Simulation summary

1. near-interfacial O_i defect in the SiO2-on-4H-SiC(11-20) structure, 3.5 Å from interface 1 on the a-SiO2 side, q = +1: 1 O + 1 Si neighbours, q = -2: 2 Si neighbours: DFT (r2SCAN) (remark: one site in one model; one charge is only metastable; not converged with the cell's size; the same calculation in HSE06 missed its lab check) transition level above valence band of 4H-SiC (+1/0) -1.51 eV